First-principles data

ReZrS4 in No. 12
functional: LDA
remark: doubtful: it includes the strain energy of another functional's geometry
enthalpy of formation: -1.15 eV per atom

InAl3Ga2Se5S in Cm
functional: PET-OMAD-S+D3(BJ) (machine-learned potential)
enthalpy of formation: -0.59 eV per atom